r²SCAN gives La3Zn4Ge2 in C2/m a small-sphere absorption in water over the 400–700 nm range of 16 μm²/μm³ and a small-sphere absorption in water over the 700–1350 nm range of 5.3 μm²/μm³.